Simulation summary

When Fe (Im-3m) is measured, the mean surface energy is 1.95 J/m².
Task: estimate the r2SCAN result for a (0001)-oriented surface of Fe (R-3m) (3.9 Å thick film).
Answer: surface energy σ 2.93 J m⁻²

Q: What does r2SCAN give for a (0001)-oriented surface of VSn<sub>2</sub> (P6<sub>2</sub>22) (7.3 Å thick film) (remark: doubtful)?
A: The surface energy σ is 0.63 J m⁻².